First-principles data

Task: estimate the BLYP result for Sc3CrO6 [R-3, #148] (remark: the highest polar mode's).
Answer: transverse optical phonon frequency at the Γ point 592 cm-1